DFT-r2SCAN gives the (110) face of In2PAs (No. 122) (d_slab = 12.9 Å) an electron affinity of 4.1 eV.
DFT (LDA) gives the (110) surface of SnSiO4 (C2221) (15.4 Å film) a calculated bandgap energy of 2.6 eV.
DFT-PBE predicts that WTa3HfC5 (No. 44) (remark: doubtful: it includes the strain energy of another functional's geometry) has an energy relative to the composition-weighted average of Ta4WC5 and Hf4WC5 in their Immm forms of -13.27 meV/atom.
DFT-PBEsol gives the (110) face of cubic cadmium difluoride (d_slab = 3.8 Å) a calculated bandgap energy of 3.3 eV. As measured, bulk CdF2 (Fm-3m) has a band gap of 8.0 eV (approximate).
PBE+D3(BJ) gives a 2D sheet of diarsenic trisulfide (No. 14) (thickness 1 layer) an average nearest-neighbour interatomic distance of 2.285 Å, a thickness between the outermost atoms of 2.680 Å, a lattice constant a of 4.221 Å and a cell length b of 11.43 Å.
DFT-PBEsol predicts that a substitutional selenium impurity at the sulfur site (SeS) (next to 3 Co and 1 S) in Co3FeS8 (No. 148) (site fraction 1/16) has a density of states N(E) averaged over approximately EF ± 0.4 eV of 0.546 states/eV per atom, a near-EF spin polarization of 28.81 %, a net μ_spin per cell of 4.691 μB and a highest spin moment of any atom of 0.638 μB.
SCAN predicts that the (111) surface of LuGa3 (Pm-3m) (12.0 Å film) (remark: doubtful: it includes the strain energy of another functional's geometry) has a surface formation energy of 1.1 J/m2.
PET-OMat-S+D3(BJ) (machine-learned potential) predicts that Al3InSc2N6 (No. 157) has a bulk modulus of 159 GPa.
PET-OMat-S (machine-learned potential) gives Cd2RbCsBr6 (No. 225) a bulk modulus of 25 GPa.
DFT-r2SCAN gives a substitutional lead impurity at the aluminum site (PbAl) in Al2YLaO6 (No. 155) (site fraction 1/8) a net μ_spin per cell of 1 μB and a highest spin moment of any atom of 0.149 μB.
r2SCAN+D3(BJ) gives a neutral tellurium-on-bismuth antisite defect (TeBi) (site 4 of 5) in Bi5SbSeTe8 (No. 1) (30-atom supercell, elemental reference states) (remark: doubtful: it includes the strain energy of another functional's geometry) a formation energy of 1.2 eV.
WC gives NaSbO2 (C2/c) a calculated smallest direct gap of 1.377 eV.
PBE+D2 predicts that the (001) face of FeB-type titanium monosilicide (d_slab = 5.0 Å) (remark: doubtful: it includes the strain energy of another functional's geometry) has a surface formation energy of 2.8 J/m2.
AM05 gives the (10-10) face of FeMnTe2 (No. 164) (d_slab = 7.0 Å) (remark: doubtful: it includes the strain energy of another functional's geometry) a surface formation energy of 0.7 J/m2.
r2SCAN+D3(BJ) gives Ga2In4TeSe5 (No. 8) an atomic volume of 29 Å³ per atom.
r2SCAN+D3(BJ) gives a 2D sheet of AlB3N2P2 (No. 8) (thickness 1 layer) an ionization potential of 5.5 eV.